First-principles data

amorphous SiO2 film surface with an areal OH density of 4.1/nm², HfI4 adsorbed on a full inhibitor layer of trimethoxy(propyl)silane (bound by Si(nPr)(OMe)3 + H* → SiC5H13O2* + CH4O; 2.8 per nm²), 1.45 nm² surface unit cell, gas-phase pressure of 10 Pa
functional: transition-state theory on ωB97M-V//r²SCAN+rVV10
remark: not checked against measurements; one patch of a glass that a learned potential made; the slab has a lower form; with estimated vibrations
log10 of the equilibrium fractional coverage by the intact molecule, ignoring reactions (250 °C): -9.1

regular Ga atom (as a self-trapping site) near the interface of amorphous HfO2 on amorphous InGaZnO4, within a-InGaZnO4, 6.4 Å beyond interface 1, first shell of 4 O
functional: DFT-r2SCAN
remark: one site in one model; shallow levels aren't counted
stable charge across the gap of amorphous InGaZnO4: 0.00 e

HBr/Si(100) at a coverage of 5.1 HBr per nm², starting from the clean p(2×2) buckled-dimer surface, 1.18 nm² supercell
functional: r²SCAN+rVV10
remark: a rebuilt layer, which a real surface needn't reach
number of broken back bonds in the cell: 2

the gas-phase reaction WHBr5 → WBr4 + HBr
functional: ωB97M-V//PBE0-D3(BJ)
remark: not checked against measurements; unsure, as CCSD(T) disagrees
reaction enthalpy at 298 K: -46.7 kJ/mol
Gibbs energy of reaction at 298 K and 1 bar: -88 kJ/mol
Gibbs energy of reaction at 500 K and 1 bar: -115 kJ/mol
Gibbs energy of reaction at 700 K and 1 bar: -141 kJ/mol